First-principles data

Formula, Symmetry, System, Method, Energy of formation [eV per atom]
tetragonal indium zirconium tin telluride In3Zr4SnTe4, No. 111, -, r2SCAN, -0.73
tetragonal Zr-Nb-Al compound ZrNbAl6, No. 123, -, r2SCAN, -0.48
tetragonal Mg-Pd compound MgPd2, No. 139, -, r2SCAN, -0.53
tetragonal Li3Zn2Be8B3O16, No. 81, -, r2SCAN, -2.58
cubic Ti-Zn-Al compound Ti6ZnAl, No. 225, -, r2SCAN, -0.20
ZnBe3O4, Pmn21, -, r2SCAN, -2.60
cubic hafnium indium oxide Hf3InO, No. 221, -, r2SCAN, -1.01
InZr2SnTe2, P-4m2, -, r2SCAN, -0.77
tetragonal Co-Ni-Be compound CoNi2Be3, No. 123, -, r2SCAN, -0.40
cubic SrLaScSiO6, No. 216, -, r2SCAN, -3.49
tetragonal Tl5Pb2Cd6Te5F11, No. 115, without spin polarization, r²SCAN+rVV10, -1.60
orthorhombic KY3ThCoNi2C9, No. 31, -, r2SCAN, -0.30
tetragonal cesium protactinium nitride CsPaN2, No. 122, -, r2SCAN, -1.06
Sc2Ti2V3W5B8C4, Amm2, -, PBEsol, -0.69
trigonal Zn2Cr7Se3S6, No. 162, -, r²SCAN+U, -0.67
triclinic Ca4Hf3GeO12, No. 2, -, r2SCAN, -3.35